Computed values

- CaZrO3(100) with a ZrSi(010) overlayer: r2SCAN+rVV10 shortest nearest-neighbor distance across the interface 1.78 angstrom, potential step due to the interface dipole 1.45 eV
- ZrS2(0001) with a Nb3Ge(111) overlayer: r2SCAN+rVV10 shortest nearest-neighbor distance across the interface 2.40 angstrom, potential step due to the interface dipole -1.72 eV